Computed values

[GGA-PBEsol] MgZnO2 in P3m1, +3% biaxial strain in the (0001) plane, other dimensions held: static dielectric constant = 8.7